Simulation summary

According to revPBE, cuprite (Cu2O) (+4.5% shear strain between [001] and [110]) has an energy relative to the unstrained cell of 0.306 meV/atom and a shear stress of 0.077 GPa.
At the CHGNet 0.3.0 (machine-learned potential) level, θ-Al2O3 (C2/m) (-1.6% biaxial strain in the (001) plane) shows an energy relative to the unstrained cell of 4.372 meV/atom and a mean in-plane stress, positive in tension of -4.689 GPa.